Simulation summary

- Ta5Nb (Pmm2): DFT (r2SCAN) electronic density of states near the Fermi level (within about 0.2 eV) 0.936 states/eV per atom